ZnGa4As4S [R3m] by r²SCAN, of the electrons alone, at long wavelengths => birefringence 0.095, refractive index 3.174
ErB2C2 [P4/mbm], (0 0 1) facet by r2SCAN meta-GGA => specific surface energy 1.8 J m-2
LiNbO3-type ZnTiO3 by r²SCANh => low-frequency dielectric constant 32; vs experiment: ZnTiO3 (R-3): static permittivity 19 (ceramic, at 10 GHz)
ErMn2Si2 [I4/mmm] by r2SCAN meta-GGA => shear modulus of elasticity 90 GPa, Young's modulus E 220 GPa
Cu2Ga2Te3Se [C2], temperature: 300 by Boltzmann equation in the hybrid HSE06 => average lattice thermal conductivity at 300 K from the Boltzmann transport equation (HSE06) 7.50 W/m-K, lowest principal lattice thermal conductivity (LTC) at 300 K from an HSE06 phonon BTE calculation 7.11 W/m-K, ratio of κ_L along the most conductive direction to that along the least conductive at 300 K (Boltzmann transport, HSE06) 1.13, average phonon linewidth as a percentage of frequency at 300 K from a BTE calculation at the HSE06 level 1.54 %, ratio of coherences' conductivity κ_C to total lattice thermal conductivity at 300 K (Boltzmann equation, HSE06) 1.13 %
P4O6 [P21/m] by HSE06 hybrid DFT => calculated bandgap 4.8 eV
LaNi2Al3 [Cmcm] by r²SCAN with the coupling to phonons => Sommerfeld coefficient γ (r2SCAN, SOC-corrected where applicable) 7.44 mJ/(mol K²)
V2O3 [C2/c] by r²SCAN+DMFT at 600 K with no U on the anions, paramagnetic, from the conductivity under 0.5 eV (remark: as a metal, which may be false) => plasma energy ħω_p from σ_1(ω) below 0.5 eV in dynamical mean-field theory 2.74 eV
K2MnCr2Se6 [C2/m] by r2SCAN meta-GGA => formation enthalpy -1.0 eV atom⁻¹
PrIr3B2 [P6/mmm] by linear response in r²SCAN => dimensionless e-ph coupling constant 0.77
LaSeBr [P21/c], temperature: 300 by r²SCAN+rVV10 => c-axis phonon thermal conductivity κ_ph at T = 300 K (Boltzmann transport equation, r²SCAN meta-GGA) 1.08 W/m-K
Ba2UAs3 [C2/m] by Meep, on r²SCAN with the gap of HSE06 => wire-grid polarizer extinction ratio at 193 nm 26.7 dB, wire-grid transmission for the passed polarisation at 193 nm 28 %
CaMgZnAs2 [P3m1] by Boltzmann equation in r²SCAN => coherence fraction κ_C/(κ_P + κ_C) at 300 K from r2SCAN BTE calculations 2.35 %, κ_ph anisotropy ratio (max/min, 300 K, r2SCAN-BTE) 1.49, smallest principal value of the lattice thermal conductivity tensor at 300 K calculated with the r²SCAN functional 3.23 W/m-K, mean fractional phonon linewidth at T = 300 K from r²SCAN Boltzmann transport calculations 1.27 %, orientation-averaged phonon thermal conductivity at 300 K from r²SCAN Boltzmann transport calculations 4.28 W/m-K
Rb2Sn2O3 [R-3m] by r2SCAN meta-GGA => bulk modulus B 30 GPa
Cu2GeTe2Se [Cc], temperature: 300 by HSE06 hybrid DFT (remark: k-mesh untested) => κ_L along the highest-κ_L direction (BTE, HSE06, 300 K) 3.50 W/m-K, orientation-averaged phonon thermal conductivity at 300 K excluding phonon-isotope scattering (BTE with the HSE06 hybrid functional) 3.45 W/m-K, aa component of the lattice thermal conductivity tensor at 300 K (phonon Boltzmann equation, DFT-HSE06) 3.49 W/m-K, lattice thermal conductivity along the b axis at 300 K from the Boltzmann transport equation with HSE06 3.47 W/m-K, lattice part of the thermal conductivity parallel to c at 300 K (Boltzmann transport theory, HSE06 hybrid DFT) 3.37 W/m-K
Ag2ZnSiO4 [Pc] by Boltzmann equation in r²SCAN => mean fractional phonon linewidth ⟨Γ/ω⟩ at T = 300 K from r²SCAN 8.5 %
orthorhombic LaTiO3, (1 0 1) facet by r²SCAN+rVV10 => WF 2.8 eV
BiGaO3 [Pcca] by an optimally tuned hybrid with spin-orbit coupling => calculated bandgap 3.4 eV
Ti2GeC MAX phase by r2SCAN meta-GGA => proportion of the positive part of the thermal expansion coefficient α at 300 K cancelled by phonons with Grüneisen parameter γ < 0, from the r2SCAN functional 0.00 %, fully quasi-harmonic mean linear thermal expansivity at T = 300 K computed with r2SCAN 8.4 10⁻⁶/K; vs experiment: linear thermal expansion coefficient 10.3 10⁻⁶/K (211 MAX phase, along a, high-temperature diffraction)
BaSi4O9 [P-6c2] by a photodiode's simulation (drift-diffusion, with HSE06's gap and AMSET on r²SCAN's bands) => photodiode cut-off frequency 0.34 GHz, bandwidth-efficiency product 0.03 GHz, photodiode saturation current density 76.6 A/cm², photodiode quantum efficiency (QE) at 193 nm 8 %
LaLuPt [P4/nmm] by r²SCAN+D4 => formation enthalpy -1.0 eV atom⁻¹
Be2GeSiN4 [I-4] by DD-r²SCANH with spin-orbit coupling => calculated bandgap 5.6 eV
Cu2ZnSiTe2Se2 [C2] by HSE06 hybrid DFT => calculated minimum direct band gap 1.57 eV, density 5.43 g/cm^3, ΔE vs. competing phases 19 meV atom⁻¹
spinel MgRh2O4 by HSE06 hybrid DFT => magnetic moment per atom 0.0 μB per atom